{"formula": "Pt2Se3S", "sg": "P2/m", "xc": "rVV10", "average distance between S and its 3 nearest neighbours [Å]": 2.456, "average distance between Se and its 3 nearest neighbours [Å]": 2.559}
{"formula": "ZnTlAlSe2STe", "sg": "P1", "xc": "HSE06 hybrid DFT", "average distance between S and its 3 nearest neighbours [Å]": 2.410}
{"formula": "PtSeS", "sg": "P2/m", "xc": "rVV10", "average distance between S and its 3 nearest neighbours [Å]": 2.436, "average distance between Se and its 3 nearest neighbours [Å]": 2.562}
{"formula": "W2Mo2SeS7", "sg": "P1", "xc": "r2SCAN+D3(BJ)", "average distance between S and its 3 nearest neighbours [Å]": 2.403}
{"formula": "Hf2ZrS6", "sg": "Cm", "xc": "r2SCAN meta-GGA", "average distance between S and its 3 nearest neighbours [Å]": 2.548}
{"formula": "Au2CdSiSeS2Te", "sg": "Cm", "xc": "HSE06 hybrid DFT", "average distance between S and its 3 nearest neighbours [Å]": 2.370, "average distance between Se and its 3 nearest neighbours [Å]": 2.435}
{"formula": "Pb4S7O", "sg": "P1", "xc": "r2SCAN meta-GGA", "average distance between S and its 3 nearest neighbours [Å]": 2.641}
{"formula": "Hf2Te2Se5S3", "sg": "P1", "xc": "r2SCAN+D3(BJ)", "average distance between S and its 3 nearest neighbours [Å]": 2.608}